amorphous InGaZnO4 of low density (4.75 g/cm³), O atom (neighbours Ga at 1.86 Å (which has 4 O), Ga at 1.95 Å (4 O), In at 2.05 Å (5 O)), defect-free, quenched sample 1 by HSE06 ΔSCF on r2SCAN geometries (remark: not checked against measurements; a learned potential made the glass) => ΔBE(O 1s) relative to the O mean in the defect-free film 0.66 eV